[phonons at Γ and the response to a field (r2SCAN)] YAgCu4O8 (space group I-4, No. 82), temperature: 900, bands: hse06, carriers: electrons, doping: 19: static dielectric constant εs (AMSET input) = 16.8, polar phonon effective energy ħω_eff = 38 meV
[phonons at Γ and the response to a field (r2SCAN)] Cu2ZnTiTe4 (space group P3_1, No. 144), temperature: 900, bands: hse06, carriers: holes, doping: 19: static dielectric constant εs (AMSET input) = 9.3, polar phonon effective energy ħω_eff = 18 meV
[phonons at Γ and the response to a field (r2SCAN+rVV10)] Sn6Ge7Te10S3 (space group R3, No. 146), temperature: 300, bands: hse06, carriers: holes, doping: 19: static dielectric constant εs (AMSET input) = 79.2, polar phonon effective energy ħω_eff = 19 meV
[phonons at Γ and the response to a field (r2SCAN)] Ag2AlBSe4 (space group I-4): static dielectric constant εs (AMSET input) = 9.4, polar phonon effective energy ħω_eff = 24 meV